{"formula": "3C-SiC (F-43m) containing 3.0×10²¹ cm⁻³ of substitutional Ga_C (6.25% of the C sublattice)", "case": "periodically repeated neutral dopants, lattice constants fixed at the undoped r2SCAN values, no SOC", "xc": "HSE06 on r²SCAN geometries", "remark": "not checked against measurements; its carriers are neither clearly free nor bound; the valence band edge is ill-defined", "computed mean energy of the Ga p level in the gap (above the valence band edge) [eV]": 1.01, "computed bottom of the Ga p level in the gap (above the valence band edge) [eV]": 0.97, "computed top of the Ga p level in the gap (above the valence band edge) [eV]": 1.07, "occupation of the Ga p level between the VBM and CBM [%]": 100, "share on Ga of the Ga p level in the gap [%]": 31}